DFT results

(11-20)-oriented BaPdZnAl surface (R3m, no. 160), 6.5 Å thin film
functional: GGA-PBEsol
density of states within about 0.2 eV of the Fermi energy: 0.476 states/eV per atom